Calculated properties

* organosilicate glass (SiCOH) in porous form (methyl:Si = 2:3, cell formula Si27C18O45H54), reaction Si-O + H2 → Si-H + H-O of one molecule with one Si-O bond, at one 1.62 Å bond picked for a low transition state, with the attacked Si bonded to 3 O and 1 C, and the leaving O to 2 Si at an angle of 136° to the bond, in the product: r²SCAN+rVV10 (remark: the glass is a bond-switching model) Si···O separation of the attacked centre and the leaving atom 3.31 Å, Si···H separation of the attacked centre and the guest molecule's attacking atom 1.47 Å, H(attacking)–H(transferred) distance 2.51 Å, O···H distance (leaving atom to transferred atom) 0.97 Å
* amorphous SiO2 of ordinary density, built by bond switching, reaction Si-O + HF → Si-F + H-O of one molecule with one Si-O bond, at one 1.61 Å bond picked as typical, with the attacked Si bonded to 4 O, and the leaving O to 2 Si at an angle of 141° to the bond, in the product: r²SCAN+rVV10 (remark: the glass is a bond-switching model) Si···O separation of the attacked centre and the leaving atom 3.34 Å, distance of the molecule's fluorine atom from the attacked silicon atom 1.59 Å, distance of the transferred hydrogen atom from the molecule's fluorine atom 2.11 Å, O···H distance (leaving atom to transferred atom) 0.96 Å
* amorphous SiO2 (OH/Si = 1/6, modeled as Si36O75H6), reaction Si-OH + H2O → Si-OH + H2O of one molecule with one Si-OH bond, at one 1.61 Å bond picked as typical, with the attacked Si bonded to 4 O, and the leaving O to 1 H and 1 Si at an angle of 127° to the bond, with the molecule beside it, before it reacts: r²SCAN+rVV10 (remark: the glass is a bond-switching model) Si···O separation of the attacked centre and the leaving atom 1.62 Å, distance of the molecule's oxygen atom from the attacked silicon atom 3.51 Å, distance of the transferred hydrogen atom from the molecule's oxygen atom 0.97 Å, O···H distance (leaving atom to transferred atom) 2.19 Å